First-principles data

Q: What does r2SCAN+rVV10 give for FeVSb (11-20) [P6_3/mmc] (8.7-Å-thick slab)?
A: The electronic density of states near the Fermi level (within about 0.2 eV) is 0.851 states/eV per atom and the maximum local spin moment is 2.898 μ_B.

Task: estimate the DFT-HSE06 result for Fe3Ta2La (101) [P4/mmm] (11.6-Å-thick slab).
Answer: electronic density of states near the Fermi level (within about 0.2 eV) 0.511 states/eV per atom

Task: estimate the rVV10 result for a nanosheet of PtNbS2Se2 [Pm] (2L).
Answer: electronic density of states near the Fermi level (within about 0.2 eV) 0.583 states/eV per atom

Q: What does DFT-PBEsol give for CuCaSb [P6_3/mmc]?
A: The electronic density of states near the Fermi level (within about 0.2 eV) is 0.164 states/eV per atom.

Q: What does DFT-HSE06 give for Al4CoIr5 [P4/mmm]?
A: The electronic density of states near the Fermi level (within about 0.2 eV) is 0.104 states/eV per atom, the spin polarization around the Fermi energy is 24.51 % and the maximum local spin moment is 2.354 μ_B.

Q: What does AM05 give for RhYSb (110) [F-43m] (11.4-Å-thick slab)?
A: The electronic density of states near the Fermi level (within about 0.2 eV) is 0.795 states/eV per atom.

Q: What does HSE12 give for a (100) surface slab of Co2YBGe (about 7 Å thick, orientation given in the ordered crystal's axes, with platinum in place of the outermost cobalt)?
A: The electronic density of states near the Fermi level (within about 0.2 eV) is 0.217 states/eV per atom.

Task: estimate the DFT-HSE06 result for GaY3Se2 (010) [Immm] (14.4-Å-thick slab).
Answer: electronic density of states near the Fermi level (within about 0.2 eV) 0.196 states/eV per atom

Q: What does DFT-HSE06 give for WNi3 [P63/mmc]?
A: The electronic density of states near the Fermi level (within about 0.2 eV) is 0.563 states/eV per atom.

Q: What does DFT-PBEsol give for AlYMg (10-10) [P-62m] (19.0-Å-thick slab)?
A: The electronic density of states near the Fermi level (within about 0.2 eV) is 0.610 states/eV per atom.

Q: What does r2SCAN+SOC give for TiGe [Cmcm]?
A: The electronic density of states near the Fermi level (within about 0.2 eV) is 0.477 states/eV per atom and the mean Fermi speed is 2.836 10⁵ m/s.

Q: What does DFT-r2SCAN give for MoTa3 [P2_1/m]?
A: The electronic density of states near the Fermi level (within about 0.2 eV) is 0.874 states/eV per atom.

Q: What does DFT-PBEsol give for the (010) surface of Zr5TiZn6 [Cmmm] (20.7 Å film)?
A: The electronic density of states near the Fermi level (within about 0.2 eV) is 0.612 states/eV per atom.

Task: estimate the DFT (LDA) result for Ni3CoFe2 [Cmmm].
Answer: electronic density of states near the Fermi level (within about 0.2 eV) 0.835 states/eV per atom, spin polarization around the Fermi energy -57.90 % and maximum local spin moment 2.627 μ_B

Task: estimate the MGGAC result for the (10-10) surface of Y3RhIn2Al3 [P-62m] (12.3 Å film).
Answer: electronic density of states near the Fermi level (within about 0.2 eV) 0.645 states/eV per atom

Task: estimate the DFT-r2SCAN result for GaSc3O (10-10) [P6_3/mmc] (5.3-Å-thick slab) (remark: doubtful).
Answer: electronic density of states near the Fermi level (within about 0.2 eV) 0.641 states/eV per atom